Calculated properties

Ge₂MnSc₂(1 0 0) surface in P4/mbm, tetragonal, 6.5 Å film by PBEsol (remark: not the ground state; doubtful) → spin polarization around the Fermi energy -38.93 %
Mn₂SiW in P4/mmm, tetragonal, Al-on-Si substitution, 1 in 8 by LDA (remark: doubtful) → total magnetization of the cell 0.004 μB, max. atomic spin moment ms 0.000 μB
MgRh₅Zn₄ in P4/mmm, tetragonal by PBEsol → C33 238.6 GPa, C44 109.6 GPa, Poisson's ratio (Voigt–Reuss–Hill average) 0.309, aggregate compressional wave velocity VP 5.355 km/s, polycrystalline transverse sound velocity 2.813 km/s, θD^el 394.0 K
CaPdIn in P31m, neutral H interstitial, 27-atom cell, from the pure elements by r2SCAN+SOC (remark: doubtful: it includes the strain energy of another functional's geometry) → formation energy -0.19 eV